DFT results

InGaZnO4 with an amorphous structure, Zn atom (neighbours O at 1.88, 1.91, 1.98 and 2.06 Å; nearest metal In at 2.92 Å; 2.21 Å from the defect) at interstitial H (charge +1; as a hydroxyl; nearest metals Zn at 2.2 Å, In at 2.5 Å, In at 2.6 Å, Ga at 2.6 Å and In at 2.7 Å) by HSE06 ΔSCF on r2SCAN geometries (remark: not checked against measurements; a learned potential made the glass; without the cell's charged background, about 0.2 eV higher per unit of positive charge) → Zn 2p chemical shift in binding energy, referenced to the average of all Zn sites in the defect-free film 0.52 eV
amorphous In-Ga-Zn oxide (In:Ga:Zn = 1:2:1), Zn atom (neighbours O at 1.99, 2.01, 2.10 and 2.11 Å; H at 1.82 Å; nearest metal Zn at 2.92 Å; 1.82 Å from the defect) at interstitial H (charge -1; as H on metal; nearest metals Zn at 1.8 Å, In at 1.9 Å, Zn at 2.8 Å, Ga at 3.0 Å and Zn at 3.2 Å) by LAK ΔSCF on r2SCAN geometries (remark: not checked against measurements; a learned potential made the glass; usually not the lowest form at this charge; includes a lasting rearrangement of the glass; without the cell's charged background, about 0.2 eV higher per unit of positive charge) → Zn 2p chemical shift in binding energy, referenced to the average of all Zn sites in the defect-free film -0.47 eV
Ga-Zn-O in the amorphous phase (Ga:Zn at. ratio 1:1), Zn atom (neighbours O at 1.91, 1.94 and 2.03 Å; H at 1.64 Å; nearest metal Zn at 2.99 Å; 1.64 Å from the defect) at an O vacancy holding one H (charge -1; as H on metal; the missing O was bonded to 2 Ga and 2 Zn; nearest metals Ga at 1.3 Å, Zn at 1.8 Å, Zn at 2.1 Å, Zn at 3.2 Å and Zn at 3.4 Å) by LAK ΔSCF on r2SCAN geometries (remark: not checked against measurements; a learned potential made the glass; metals trap two of the electrons, and in HSE06 such forms are almost never as stable as charge +1; without the cell's charged background, about 0.2 eV higher per unit of positive charge) → Zn 2p chemical shift in binding energy, referenced to the average of all Zn sites in the defect-free film -0.55 eV
amorphous In3GaZn2O8 capped with amorphous HfO2, Zn atom (bonded to 4 O at 1.90 to 2.07 Å; 6.1 Å into the amorphous In3GaZn2O8 from the interface) in a stack by r2SCAN ΔSCF on HSE06 geometries (remark: atoms' shifts narrowly missed their lab check; one small model of the interface) → Zn 2p core-level shift with respect to the mean binding energy in the a-In3GaZn2O8 interior 0.10 eV
amorphous 3:1:2 indium-gallium-zinc oxide, Zn atom (neighbours O at 1.87, 1.97 and 1.99 Å; H at 1.91 Å; nearest metal In at 3.02 Å; 1.91 Å from the defect) at an O vacancy holding one H (charge +1; as H on metal; the missing O was bonded to 3 In and 1 Zn; nearest metals Zn at 2.0 Å, In at 2.2 Å, In at 2.5 Å, In at 2.5 Å and In at 3.6 Å) by r2SCAN ΔSCF (remark: not checked against measurements; a learned potential made the glass; without the cell's charged background, about 0.2 eV higher per unit of positive charge) → Zn 2p chemical shift in binding energy, referenced to the average of all Zn sites in the defect-free film 0.49 eV
amorphous 2:2:1 indium-gallium-zinc oxide, Zn atom (neighbours O at 1.91, 1.93, 1.98 and 2.08 Å; nearest metal Zn at 2.87 Å), non-defective cell, melt-quench realization 1 by HSE06 ΔSCF on r2SCAN geometries (remark: not checked against measurements; a learned potential made the glass) → Zn 2p chemical shift in binding energy, referenced to the average of all Zn sites in the defect-free film 0.22 eV
amorphous 5:1:3 indium-gallium-zinc oxide, metal with a share of the trapped electrons at interstitial H (charge -1; with two electrons trapped on metals) by r2SCAN ΔSCF (remark: not checked against measurements; a learned potential made the glass; without the cell's charged background, about 0.2 eV higher per unit of positive charge; most sites may ionize in a larger cell; most sites include a lasting rearrangement of the glass; most sites are probably less stable than at charge +1) → Zn 2p core-level shift (CLS) averaged over 5 Zn sites and referenced to the mean Zn binding energy in the defect-free film 0.00 eV, minimum Zn 2p core-level binding-energy shift over 5 Zn sites (relative to the Zn mean in the defect-free film) -0.09 eV, maximum ΔE_B(Zn 2p) over 5 Zn-occupied sites, referenced to the mean for Zn in the defect-free film 0.12 eV
In-Zn-O in the amorphous phase (In:Zn at. ratio 1:1), Zn atom (neighbours O at 1.98, 1.98, 2.00 and 2.04 Å; nearest metal Zn at 2.85 Å), non-defective cell, melt-quench realization 3 by LAK ΔSCF on r2SCAN geometries (remark: not checked against measurements; a learned potential made the glass) → Zn 2p chemical shift in binding energy, referenced to the average of all Zn sites in the defect-free film -0.03 eV
diamond cubic Si (space group Fd-3m), As on Si's site next to Zn on Si's site, charge -1, atom: Zn with 3 Si at 2.34 Å and 1 As at 2.46 Å, part of the defect by HSE06 ΔSCF on r2SCAN geometries (remark: such values missed their lab check, which had only other elements; one k-point can split like atoms by about 0.3 eV) → Zn 2p core-level shift with respect to Zn_Si in the -2 charge state 0.56 eV
amorphous 1:1:2 indium-gallium-zinc oxide, Zn atom (with a share of the trapped electrons; neighbours O at 1.94, 2.02 and 2.17 Å; nearest metal In at 2.63 Å; 2.33 Å from the defect) at interstitial H (charge -1; as a hydroxyl; nearest metals Zn at 2.3 Å, Zn at 2.4 Å, In at 2.5 Å, Zn at 2.8 Å and Zn at 3.1 Å) by r2SCAN ΔSCF (remark: not checked against measurements; a learned potential made the glass; metals trap two of the electrons, and in HSE06 such forms are almost never as stable as charge +1; without the cell's charged background, about 0.2 eV higher per unit of positive charge) → Zn 2p chemical shift in binding energy, referenced to the average of all Zn sites in the defect-free film 0.07 eV
Ga-Zn-O in the amorphous phase (Ga:Zn at. ratio 2:1), Zn atom (neighbours O at 2.03, 2.06, 2.08, 2.11 and 2.26 Å; nearest metal Zn at 2.98 Å), non-defective cell, melt-quench realization 2 by HSE06 ΔSCF on r2SCAN geometries (remark: not checked against measurements; a learned potential made the glass) → Zn 2p chemical shift in binding energy, referenced to the average of all Zn sites in the defect-free film -0.15 eV
In-Zn-O in the amorphous phase (In:Zn at. ratio 5:1), Zn atom (neighbours O at 1.87, 1.95, 2.01 and 2.08 Å; nearest metal In at 2.97 Å), non-defective cell, melt-quench realization 2 by r2SCAN ΔSCF (remark: not checked against measurements; a learned potential made the glass) → Zn 2p chemical shift in binding energy, referenced to the average of all Zn sites in the defect-free film -0.31 eV